Calculations on an O atom (bonded to 1 In, 1 Ga and 1 Zn; 2.72 Å from the defect) at an O vacancy holding one H (charge -1; as H on metal; the missing O was bonded to 2 Ga and 1 Zn; nearest metals Zn at 1.6 Å, Ga at 1.8 Å, Ga at 1.9 Å, Zn at 3.2 Å and In at 3.3 Å) in amorphous form of InGaZnO4 with r2SCAN (remark: not checked against measurements; a learned potential made the glass; it may ionize in a larger cell; metals trap two of the electrons, and in HSE06 such forms are almost never as stable as charge +1; without the cell's charged background, about 0.2 eV higher per unit of positive charge; with the core hole its sign may differ) yield an O 1s XPS binding energy shift (initial-state approximation) referenced to the mean of all O sites in the defect-free film of -0.71 eV and a defect-induced initial-state shift in the O 1s binding energy of the same atom of -0.10 eV.